Task: estimate the rMS-RPBEl result for SnPt2S2Se4 [C2/m] (remark: doubtful: it includes the strain energy of another functional's geometry).
Answer: formation energy -0.32 eV per atom

Q: What does PET-OMat-S (machine-learned potential) give for HfTiMoPd [F-43m]?
A: The formation energy is -0.38 eV per atom.

Q: What does r2SCAN+SOC give for LaYH₄ [P4/nmm] (2 + 2 superlattice)?
A: The formation energy is -0.76 eV per atom.

Q: What does r2SCAN+D4+SOC give for BeZn₄SSe₄ [R3m]?
A: The formation energy is -0.88 eV per atom.

Task: estimate the rev-vdW-DF2 result for Sc₂InBN₄ [R3m].
Answer: formation energy -0.65 eV per atom

Task: estimate the hybrid DFT (HSE06) result for FeCdSn₂SbAs₃ [Cm] (remark: not the ground state; doubtful: it includes the strain energy of another functional's geometry).
Answer: formation energy -0.11 eV per atom

Task: estimate the OFR2 result for Rb₂RuBr₆ [Fm-3m].
Answer: formation energy -1.24 eV per atom

Q: What does N12 give for NiSbTe [Pmn2₁]?
A: The formation energy is -0.28 eV per atom.